Simulation summary

With r²SCAN, we obtain for F at the Σ7(321)[-111] symmetric tilt GB in bcc Mo (interstitial, 5.38 solute atoms per nm²) a shortest F–Mo interatomic distance of 2.20 Å, a minimum F-F internuclear distance of 2.73 Å, a Bader charge qB of the F impurity of -0.81 e and a change in grain boundary normal expansion with respect to the clean boundary of 0.40 Å.